formula	case	method	remark	result
Sn0.61Zn0.24Ga0.15O1.685 glass	-	r²SCAN with HSE06's shift	a learned potential made the glass	refractive index at 633 nm 2.050
Si0.82Mg0.18O1.82 glass	-	r²SCAN+rVV10	a learned potential made the glass	harmonic heat capacity (500 K) 0.986 J/(g K); harmonic heat capacity (600 K) 1.05 J/(g K)
Sn0.61Zn0.2Hf0.19O1.8 glass	-	r²SCAN+rVV10	a learned potential made the glass	Cahill-Pohl minimum thermal conductivity at 300 K 0.96 W/(m K); Cahill-Pohl minimum thermal conductivity at high temperature 1.1 W/(m K); longitudinal speed of sound 5.06 km/s; transverse speed of sound 2.66 km/s
O0.6667Zr0.3333 glass	Ti_i, mean value for the sites sampled	HSE06	this method missed its lab check; a learned potential made the glass; only 3 of 6 sites gave a value	vertical level above valence band (charge +3 to +2) 4.59 eV; vertical level below conduction band (charge +3 to +2) 0.63 eV
glassy B14Co13Fe63Ti10	-	r²SCAN	a learned potential made the glass; this method failed its lab check	vibrational thermal conductivity at 300 K 0.88 W/(m K)
La0.59Al0.22Ti0.11Nb0.08O1.635 glass	-	r²SCAN+rVV10	a learned potential made the glass	harmonic heat capacity (100 K) 0.185 J/(g K); harmonic heat capacity (150 K) 0.267 J/(g K); harmonic heat capacity (200 K) 0.328 J/(g K); harmonic heat capacity (250 K) 0.372 J/(g K); harmonic heat capacity (300 K) 0.404 J/(g K); harmonic heat capacity (400 K) 0.445 J/(g K)
Ge22Sb22Se24Te32 glass	-	r²SCAN+rVV10	a learned potential made the glass	density 5.30 g/cm³
Ge48S37Se15 glass	-	r²SCAN+rVV10	a learned potential made the glass	density 3.91 g/cm³
La0.53Hf0.47O1.735 glass	-	r²SCAN with HSE06's shift	a learned potential made the glass	calculated Tauc gap 5.398 eV; refractive index at 633 nm 2.031
amorphous Zr2Al2O7	H on O's site	HSE06	this method missed its lab check; a learned potential made the glass; only 2 of 6 sites gave a value	standard deviation over sites of the vertical level above valence band (charge -1 to 0) 1.13 eV
Zr0.43Hf0.36Mg0.21O1.79 glass	-	r²SCAN	a learned potential made the glass	static dielectric constant 20.080
Hf0.76Al0.19Nb0.05O1.93 glass	-	r²SCAN+rVV10	a learned potential made the glass	harmonic heat capacity (100 K) 0.123 J/(g K); harmonic heat capacity (150 K) 0.186 J/(g K); harmonic heat capacity (200 K) 0.237 J/(g K); harmonic heat capacity (250 K) 0.276 J/(g K); harmonic heat capacity (300 K) 0.305 J/(g K); harmonic heat capacity (400 K) 0.343 J/(g K)